We ran PET-OMat-S (machine-learned potential) on a neutral vacant phosphorus site (Va_P) in K3P (P63/mmc, #194) (24-atom host supercell, K-rich regime) and found that its formation energy is 0.98 eV. When a neutral Ti vacancy in TiVGe4 (F222) (36-atom cell, from the pure elements) is calculated with vdW-DF-cx (remark: doubtful: it includes the strain energy of another functional's geometry), the formation energy is 2.50 eV. We ran DFT (PBE) on a neutral Al interstitial in Ga2AlP3 (P-1) (24-atom cell, from the pure elements) and found that its formation energy is 1.89 eV. When a neutral vacant sulfur site (Va_S) (next to 1 Mo and 2 Ta) in Ta2WMoS8 (Pmm2, #25) (vs. pure elements, 24 atoms/cell) is calculated with PBE+D3(BJ), the formation energy is 3.25 eV. We ran DFT (PBEsol) on a neutral Sr vacancy in SrN2 (I4/mmm) (24-atom cell, N-rich) (remark: doubtful: it includes the strain energy of another functional's geometry) and found that its formation energy is 0.94 eV. We ran PBE+D3 on neutral aluminum on the gallium site (Al_Ga) (site 2 of 3) in Ga3AlAs4 (P3m1, #156) (vs. pure elements, 32 atoms/cell) (remark: doubtful: it includes the strain energy of another functional's geometry) and found that its formation energy is -0.24 eV. We ran MACE-MPA-0 (machine-learned potential) on a neutral vacant nitrogen site (Va_N) in zinc blende GaN (32-atom host supercell, Ga-rich regime) and found that its formation energy is 2.35 eV. We ran DFT (PBEsol) on a neutral vacant oxygen site (Va_O) in HfOS (P213, #198) (vs. pure elements, 24 atoms/cell) (remark: doubtful) and found that its formation energy is 6.11 eV. We ran DFT (PBEsol) on a neutral vacant cadmium site (Va_Cd) (site 1 of 6) in Cd3SSe2 (Cm, #8) (vs. pure elements, 36 atoms/cell) (remark: doubtful) and found that its formation energy is 3.42 eV. When a neutral vacant magnesium site (Va_Mg) in half-Heusler MgAuSn (F-43m, #216) (vs. pure elements, 24 atoms/cell) is calculated with DFT (PBEsol), the formation energy is 1.95 eV. We ran SCAN on neutral interstitial germanium (Ge_i) in Ge5Si (Cm, #8) (Si-rich chemical potentials, 30 atoms per supercell, biaxial ε_∥ = +1% in (001)) and found that its formation energy is 3.82 eV. When a neutral La vacancy in LaGa2 (Cmmm) (under -2.4% of biaxial strain in the (11-20) plane, 24-atom cell, Ga-rich) is calculated with MACE-MPA-0 (machine-learned potential), the formation energy is 1.23 eV. We ran PBE+D4 on neutral aluminum on the sulfur site (Al_S) (next to 3 Al and 1 Li) in LiAlS2 (P3m1, #156) (vs. pure elements, 36 atoms/cell) (remark: doubtful: it includes the strain energy of another functional's geometry) and found that its formation energy is 5.02 eV. We ran DFT (PBEsol) on a neutral vacant antimony site (Va_Sb) (site 1 of 3) in In3GaPSb3 (Pmm2, #25) (vs. pure elements, 32 atoms/cell) and found that its formation energy is 2.07 eV. When a neutral Zr vacancy in Zr2CS MAX phase (P63/mmc) (32-atom cell, from the pure elements) is calculated with DFT (r2SCAN), the formation energy is 4.49 eV. We ran DFT (LDA) on a neutral Ga vacancy (site 2 of 2) in ScGa2AlO6 (Cm) (30-atom cell, from the pure elements) (remark: doubtful: it includes the strain energy of another functional's geometry) and found that its formation energy is 9.54 eV. We ran rSCAN on neutral aluminum on the arsenic site (Al_As) (next to 4 Ga) in Ga2AlAs2Sb (P3m1, #156) (vs. pure elements, 24 atoms/cell) (remark: doubtful: it includes the strain energy of another functional's geometry) and found that its formation energy is 2.16 eV. We ran SevenNet-0 (machine-learned potential) on a neutral vacant nitrogen site (Va_N) (next to 2 Al, 3 In and 1 Sc) in Sc3In3AlN7 (Cm, #8) (vs. pure elements, 28 atoms/cell) and found that its formation energy is 2.06 eV. When a neutral vacant hafnium site (Va_Hf) (14-fold site) in Hf3ZnN (Cmcm, #63) (vs. pure elements, 30 atoms/cell) is calculated with r2SCAN+rVV10, the formation energy is 3.80 eV. We ran DFT (PBE) on a neutral Al vacancy (next to 6 Al and 8 Ru) in Ru2Al3 (I4/mmm) (45-atom cell, Ru-rich) (remark: doubtful: it includes the strain energy of another functional's geometry) and found that its formation energy is 2.99 eV. We ran PET-OMat-S (machine-learned potential) on a neutral Zr vacancy in HfZrCN (R3m) (28-atom cell, from the pure elements) and found that its formation energy is 4.99 eV. When a neutral Mo-on-W antisite in WMo3 (P4/mmm) (32-atom cell, W-rich) is calculated with DFT (r2SCAN) (remark: doubtful: it includes the strain energy of another functional's geometry), the formation energy is 0.00 eV. We ran DFT (LDA) on a neutral vacant antimony site (Va_Sb) in InGa2SbAs2 (P3m1, #156) (vs. pure elements, 24 atoms/cell) and found that its formation energy is 2.62 eV. We ran MACE-MPA-0 (machine-learned potential) on neutral interstitial gallium (Ga_i) in InGaAl2N4 (Cm, #8) (vs. pure elements, 32 atoms/cell) and found that its formation energy is 5.66 eV. We ran LAK on a neutral vacant tellurium site (Va_Te) in wurtzite MgTe (P63mc, #186) (36-atom host supercell, Mg-rich regime) (remark: doubtful: it includes the strain energy of another functional's geometry) and found that its formation energy is 2.06 eV. We ran DFT (PBE) on a neutral vacant carbon site (Va_C) in Si3CGe2 (I-4m2, #119) (vs. pure elements, 30 atoms/cell) (remark: doubtful: it includes the strain energy of another functional's geometry) and found that its formation energy is -0.54 eV. We ran DFT (LDA) on neutral silicon on the tantalum site (Si_Ta) in TiTaSi4 (F222, #22) (vs. pure elements, 48 atoms/cell) (remark: doubtful: it includes the strain energy of another functional's geometry) and found that its formation energy is 4.49 eV. We ran DFT (PBEsol) on a neutral vacant oxygen site (Va_O) in spinel CoCr2O4 (Fd-3m, #227) (vs. pure elements, 28 atoms/cell) and found that its formation energy is 5.02 eV. When a neutral vacant oxygen site (Va_O) (site 1 of 3) in Ta2O5 (Cmmm, #65) (28-atom host supercell, Ta-rich regime) is calculated with MACE-MPA-0 (machine-learned potential), the formation energy is 0.87 eV. We ran DFT (PBE) on neutral interstitial antimony (Sb_i) in zinc blende GaSb (32-atom host supercell, Sb-rich regime) (remark: doubtful) and found that its formation energy is 2.93 eV. When a neutral vacant selenium site (Va_Se) (next to 2 Sn and 1 Ti) in TiSnSe2Te2 (Pm, #6) (vs. pure elements, 24 atoms/cell) is calculated with r2SCAN+D3(BJ), the formation energy is 1.47 eV. We ran DFT (PBE) on a neutral H interstitial in W (Im-3m) (32-atom cell, from the pure elements) and found that its formation energy is 0.92 eV.